NpYLi2F8 in I-4, No. 82 / r2SCAN shifted to the HSE06 gap / refractive index at 589 nm (across c) 1.52 / refractive index at 589 nm (along c) 1.54
SrPF6Cl in R3m, No. 160 / r2SCAN shifted to the HSE06 gap / refractive index at 589 nm (across c) 1.49 / refractive index at 589 nm (along c) 1.46
Gd2Cs2TeS3 in P3m1, No. 156 / r2SCAN+rVV10 shifted to the HSE06 gap / refractive index at 589 nm (across c) 2.64 / refractive index at 589 nm (along c) 2.43
YGdBr3 in C2/m, No. 12 / r2SCAN+rVV10 shifted to the HSE06 gap / refractive index at 589 nm (at 8° from a) 2.05 / refractive index at 589 nm (nearly perpendicular to the ab plane) 2.87 / refractive index at 589 nm (along b) 2.81
vaterite CaCO3 (Ama2 model) / r2SCAN shifted to the HSE06 gap / refractive index at 589 nm (along a) 1.70 / refractive index at 589 nm (along b) 1.53 / refractive index at 589 nm (along c) 1.67 [lab value: CaCO3 (calcite): refractive index 1.486 (single crystal, along c, visible light, exact wavelength uncertain); CaCO3 (calcite, R-3c): refractive index 1.68 (at 431 nm, in the basal plane)]
C14H17ClO3S in P21, No. 4 / r2SCAN+rVV10 shifted to the HSE06 gap / refractive index at 589 nm (along b) 1.66 / refractive index at 589 nm (at 38° from c) 1.71 / refractive index at 589 nm (at 46° from a) 1.76
Ca2TiMoO6 in P21/c / r2SCAN+U shifted to the HSE06 gap / refractive index at 589 nm (at 40° from a) 2.34 / refractive index at 589 nm (nearly perpendicular to the ab plane) 2.46 / refractive index at 589 nm (at 40° from b) 2.77
AuBS2 in C2/c, No. 15 / r2SCAN+rVV10 shifted to the HSE06 gap / refractive index at 589 nm (along b) 2.31 / refractive index at 589 nm (nearly perpendicular to the ab plane) 2.70 / refractive index at 589 nm (at 8° from a) 2.75
BiSrO3 in P21/c, No. 14 / r2SCAN shifted to the HSE06 gap / refractive index at 589 nm (at 14° from c) 4.32 / refractive index at 589 nm (along b) 4.79 / refractive index at 589 nm (at 49° from a) 4.73
ordered Hg0.2Cd0.8Se in R3m, No. 160 / r2SCAN+rVV10 shifted to the HSE06 gap / refractive index at 589 nm (across c) 2.65 / refractive index at 589 nm (along c) 2.75
Rb11O5Br in C2/m, No. 12 / r2SCAN+rVV10 shifted to the HSE06 gap / refractive index at 589 nm (at 8° from a) 1.86 / refractive index at 589 nm (along b) 2.10 / refractive index at 589 nm (nearly perpendicular to the ab plane) 2.49
C10H26IKN2O6 in P-1, No. 2 / r2SCAN+rVV10 shifted to the HSE06 gap / refractive index at 589 nm (at 44° from c) 1.59 / refractive index at 589 nm (at 46° from c) 1.64 / refractive index at 589 nm (at 39° from a) 1.68